Fe on Ga's site next to Sc on Ga's site in wurtzite GaN (P63mc) (charge 0, spin 5/2, about C1 symmetry, nucleus: N with 3 Ga at 1.94 to 1.95 Å and 1 Fe at 1.97 Å, 1.97 Å from the atom with the most spin, mean of 2 alike) was studied in r²SCAN on HSE06 geometries (remark: in a test radical the isotropic part was over 25% off the all-electron value), where its isotropic hyperfine parameter A$_{iso}$ of ¹⁴N equals 6.16 MHz and its nitrogen-14 anisotropic hyperfine parameter (A∥ − a)/2 equals 1.00 MHz.
Within HSE, substitutional sulfur on the nitrogen site in AlN (aluminum nitride) (charge 0, spin 1/2, about Cs symmetry, nucleus: N with 4 Al at 1.85 to 1.90 Å, 3.29 Å from the atom with the most spin) is found to have an isotropic hyperfine parameter A$_{iso}$ of ¹⁴N of 31.7 MHz, a nitrogen-14 anisotropic hyperfine parameter (A∥ − a)/2 of 2.03 MHz, a C$_{Q}$(¹⁴N) of -0.21 MHz, an EFG asymmetry parameter η of 0.75, a Voronoi spin population of the atom of 0.058 electrons and a local s-channel spin population (PAW-sphere projection) of 0.010 electrons.
The vacancy-silicon pair (V$_\text{N}$–Si$_\text{B}$) in c-boron nitride (charge 0, spin 1, about C3v symmetry, nucleus: N with 4 B at 1.54 to 1.57 Å, 2.8 Å from the atom with the most spin, mean of 6 alike) was studied in DD-PBE0 on HSE06 geometries, where its isotropic hyperfine parameter A$_{iso}$ of ¹⁴N equals 5.65 MHz, its nitrogen-14 anisotropic hyperfine parameter (A∥ − a)/2 equals 1.20 MHz and its Voronoi spin population of the atom equals 0.041 electrons.